DFT results

adsorbed NH2 on the (321) surface of molybdenum (1.11 nm² cell) was studied in rev-vdW-DF2, where its work function (7.2 per nm²) equals 2.68 eV, its mean Bader charge per adsorbate (7.2 per nm²) equals -0.53 e, its work function (9.0 per nm²) equals 2.46 eV, its mean Bader charge per adsorbate (9.0 per nm²) equals -0.54 e, its work function (10.8 per nm²) equals 2.30 eV and its mean Bader charge per adsorbate (10.8 per nm²) equals -0.53 e. Within ωB97X-D3(BJ), gaseous PdBr2⁻ (doublet, anion of: palladium dibromide) is found to have a zero-point energy of 0.035 eV. the gas-phase reaction ZrF2(OH)2 → ZrF2(OH) + OH was studied in a collision-limit estimate on ωB97M-V//PBE0-D3(BJ) (remark: not checked against measurements), where its log10 of an upper bound on the high-pressure rate constant in s⁻¹ (200 °C) equals -41.3, its log10 of an upper bound on the high-pressure rate constant in s⁻¹ (300 °C) equals -31.2 and its log10 of an upper bound on the high-pressure rate constant in s⁻¹ (400 °C) equals -24.0. An O atom (bonded to 3 In at 2.05 to 2.14 Å) in indium gallium oxide (amorphous, 2 In per 1 Ga) (defect-free, quenched sample 2) was studied in LAK on r²SCAN geometries (remark: such values missed their lab check; a learned potential made the glass), where its quadrupole coupling C_Q of ¹⁷O equals 2.16 MHz. Within transition-state theory on r²SCAN+rVV10, the reaction [C4H9S]* + Hf(NEtMe)4 → NEtMe* + [C4H9S]Hf(NEtMe)3 (Hf(NEtMe)4 = tetrakis(ethylmethylamido)hafnium) at a full inhibitor layer of butanethiol (bound by BuSH → C4H9S* + ½ H2; 5.7 per nm²) on clean Ru(0001) (1.57 nm² cell, gas at 10 Pa) (remark: not checked against measurements; a surface atom is drawn up, over an unknown barrier; an inhibitor lifts off the surface, over an unknown barrier; from a constrained structure, not a true saddle; with estimated vibrations) is found to have a log10 of the prefactor of the reaction from the adsorbed state in s⁻¹ (250 °C) of 9.7 and a log10 of the rate constant of the reaction from the adsorbed state in s⁻¹ (250 °C) of -63.3. A Ga-on-Zn antisite neighboring an O interstitial (Ga_Zn–O_i) in monoclinic Ga1 In1 O4 Zn1 (P2/m) (Ga and Zn ordered in rows, charge 0, spin 1/2, about C1 symmetry, nucleus: Zn with 6 O at 2.00 to 2.29 Å, 2.29 Å from the atom with the most spin) was studied in hybrid DFT (HSE06) (remark: this charge is never the stable one), where its quadrupole coupling eQVzz/h of ⁶⁷Zn equals -8.52 MHz, its field-gradient asymmetry η equals 0.75, its net spin on the atom (in its Voronoi cell) equals 0.014 electrons, its net s spin on the atom (in its PAW sphere) equals -0.002 electrons and its net d spin on the atom (in its PAW sphere) equals 0.014 electrons. An O atom (neighbours Ga at 1.93 Å (which has 5 O), Zn at 1.97 Å (4 O), Zn at 2.05 Å (4 O); 2.64 Å from the defect) at interstitial H (charge 0; as H on metal; nearest metals Zn at 1.7 Å, Zn at 1.7 Å, Zn at 2.6 Å, Zn at 2.8 Å and Zn at 3.1 Å) in amorphous In-Ga-Zn oxide (In:Ga:Zn = 2:1:3) was studied in HSE06 on r²SCAN geometries (remark: a learned potential made the glass; this form is never the stable one in HSE06), where its isotropic ¹⁷O hyperfine coupling equals -24.7 MHz, its principal ¹⁷O hyperfine value (smallest in size) equals 4.3 MHz, its principal ¹⁷O hyperfine value (middle in size) equals 4.6 MHz and its principal ¹⁷O hyperfine value (largest in size) equals -82.9 MHz. B incorporated on the Ga sublattice neighboring F incorporated on the N sublattice (B_Ga–F_N) in α-GaN (charge 0, C3v symmetry, local vibrational mode: the 5th highest of 5, in a phonon gap) was studied in DFT (r2SCAN) (remark: its lab check passed, but had no case like this), where its harmonic wavenumber equals 411 cm-1 and its harmonic wavenumber (¹⁰B in place of ¹¹B at the defect's B) equals 413 cm-1.